DFT results

* Zr4CuAl2 (No. 107): DFT (r2SCAN) hyperbolic spectral bandwidth Δ(ħω) 0.00 eV, mean interband ε″ (800–2500 nm) 50
* Sr2LaCu6 (No. 191): DFT (r2SCAN) hyperbolic spectral bandwidth Δ(ħω) 0.00 eV, mean interband ε″ (800–2500 nm) 29
* Ni2Cu3Al3 (No. 189): DFT (r2SCAN) hyperbolic spectral bandwidth Δ(ħω) 0.00 eV, mean interband ε″ (800–2500 nm) 23
* Ca8RhIn2 (No. 12): DFT (r2SCAN) hyperbolic spectral bandwidth Δ(ħω) 0.00 eV, mean interband ε″ (800–2500 nm) 29
* La6InBi (No. 123): DFT (r2SCAN) hyperbolic spectral bandwidth Δ(ħω) 0.00 eV, mean interband ε″ (800–2500 nm) 46
* Zr4PdAu (No. 65): DFT (r2SCAN) hyperbolic spectral bandwidth Δ(ħω) 0.00 eV, mean interband ε″ (800–2500 nm) 37
* Sc3RuZn8 (No. 160): DFT (r2SCAN) hyperbolic spectral bandwidth Δ(ħω) 0.00 eV, mean interband ε″ (800–2500 nm) 43
* Ca4Zn (P-421c): DFT (r2SCAN) hyperbolic spectral bandwidth Δ(ħω) 0.00 eV, mean interband ε″ (800–2500 nm) 35
* Ti2RhGa (No. 123): DFT (r2SCAN) hyperbolic spectral bandwidth Δ(ħω) 0.00 eV, mean interband ε″ (800–2500 nm) 49
* BaNiGe3 (Cmcm): DFT (r2SCAN) hyperbolic spectral bandwidth Δ(ħω) 0.00 eV, mean interband ε″ (800–2500 nm) 37
* Ca2AgAu3Ge4 (No. 115): DFT (r2SCAN) hyperbolic spectral bandwidth Δ(ħω) 0.00 eV, mean interband ε″ (800–2500 nm) 34
* SrRh2Bi2 (No. 11): DFT (r2SCAN) hyperbolic spectral bandwidth Δ(ħω) 0.00 eV, mean interband ε″ (800–2500 nm) 36
* CaMgAg4Ga2 (No. 166): DFT (r2SCAN) hyperbolic spectral bandwidth Δ(ħω) 0.00 eV, mean interband ε″ (800–2500 nm) 30
* Y2RhAgAl4 (No. 38): DFT (r2SCAN) hyperbolic spectral bandwidth Δ(ħω) 0.00 eV, mean interband ε″ (800–2500 nm) 28
* SrIrGe2Si (No. 107): DFT (r2SCAN) hyperbolic spectral bandwidth Δ(ħω) 0.00 eV, mean interband ε″ (800–2500 nm) 37
* Au4GaSn (No. 36): DFT (r2SCAN) hyperbolic spectral bandwidth Δ(ħω) 0.00 eV, mean interband ε″ (800–2500 nm) 73
* La2Rh4GaSi3 (No. 115): DFT (r2SCAN) hyperbolic spectral bandwidth Δ(ħω) 0.00 eV, mean interband ε″ (800–2500 nm) 40
* Ti2Cu (No. 139): DFT (r2SCAN) hyperbolic spectral bandwidth Δ(ħω) 0.00 eV, mean interband ε″ (800–2500 nm) 41
* SrPd4Sn2 (P42/mnm): DFT (r2SCAN) hyperbolic spectral bandwidth Δ(ħω) 0.00 eV, mean interband ε″ (800–2500 nm) 37
* La2Ta2O5Se2 (I4/mmm): DFT (r2SCAN) hyperbolic spectral bandwidth Δ(ħω) 0.43 eV, mean interband ε″ (800–2500 nm) 7.6
* Cu7Si2 (No. 164): DFT (r2SCAN) hyperbolic spectral bandwidth Δ(ħω) 0.00 eV, mean interband ε″ (800–2500 nm) 13
* Sr4YTe5 (I4/m): r2SCAN+rVV10 hyperbolic spectral bandwidth Δ(ħω) 0.00 eV, mean interband ε″ (800–2500 nm) 1.1
* Pd5Pt6Bi (No. 71): DFT (r2SCAN) hyperbolic spectral bandwidth Δ(ħω) 0.00 eV, mean interband ε″ (800–2500 nm) 68
* La3MgNi3 (No. 63): DFT (r2SCAN) hyperbolic spectral bandwidth Δ(ħω) 0.00 eV, mean interband ε″ (800–2500 nm) 41
* MnAl (No. 141): DFT (r2SCAN) hyperbolic spectral bandwidth Δ(ħω) 0.00 eV, mean interband ε″ (800–2500 nm) 29
* BaMg4Au (No. 51): DFT (r2SCAN) hyperbolic spectral bandwidth Δ(ħω) 0.00 eV, mean interband ε″ (800–2500 nm) 36
* LaRhAl2 (No. 63): DFT (r2SCAN) hyperbolic spectral bandwidth Δ(ħω) 0.00 eV, mean interband ε″ (800–2500 nm) 32
* La2Ag2Au3 (No. 63): DFT (r2SCAN) hyperbolic spectral bandwidth Δ(ħω) 0.00 eV, mean interband ε″ (800–2500 nm) 42
* YHf2Ga9 (P4/mmm): DFT (r2SCAN) hyperbolic spectral bandwidth Δ(ħω) 0.00 eV, mean interband ε″ (800–2500 nm) 50
* YScAg2 (No. 123): DFT (r2SCAN) hyperbolic spectral bandwidth Δ(ħω) 0.00 eV, mean interband ε″ (800–2500 nm) 28
* FeCo5 (No. 123): DFT (r2SCAN) hyperbolic spectral bandwidth Δ(ħω) 0.00 eV, mean interband ε″ (800–2500 nm) 29
* La2SnBi6 (No. 12): r2SCAN+rVV10 hyperbolic spectral bandwidth Δ(ħω) 0.00 eV, mean interband ε″ (800–2500 nm) 50